## Co3RuS8 in R-3
DFT (r2SCAN) results
largest atom-resolved magnetic moment: 1.09 μB
saturation magnetic polarisation Js: 0.20 T
magnitude of the spin polarisation of the Fermi-level density of states: 100 %
FM stabilisation energy against the most favourable competing order: 49 meV per magnetic atom

## silver chromium disulfide in #160
DFT (r2SCAN) results
mass density: 5.08 g/cc
energy relative to competing phases: 13 meV atom⁻¹
crystal binding energy relative to isolated atoms: 3.80 eV/atom

## Be4N4Si in #215
DFT (r2SCAN) results
heat of formation: -1.17 eV/atom

## Cs3P2PdRb4 in #63
DFT (r2SCAN) results
heat of formation: -0.29 eV/atom

## Cl6GdNaRb2 in #14
r2SCAN+rVV10 results
remark: the crystal is unstable
reaction energy for hydrolysis to HCl: 0.20 eV per H₂O

## GaMgNi2 in #225
a learned potential, on a structure that the potential relaxed and DFT didn't results
equilibrium volume V0 from ML force field relaxation only (no DFT relaxation): 12.64 Å3/atom
energy of formation ΔEf from a machine-learned interatomic potential at the geometry optimized with that potential rather than DFT: -0.357 eV/atom
machine-learned force field energy above the hull of competing phases (MLFF-optimised geometry, not optimised by DFT): 17 meV atom⁻¹

## BeFeSi in #153
DFT (r2SCAN) results
mass density: 5.37 g/cc
energy relative to competing phases: 10 meV atom⁻¹
crystal binding energy relative to isolated atoms: 4.64 eV/atom
observed: BeFeSi (Γ): density 5.13 g/cm³

## Cl6Cs2FeHg in #225
r2SCAN+rVV10 results
mean atomic volume: 27.8 Å3/atom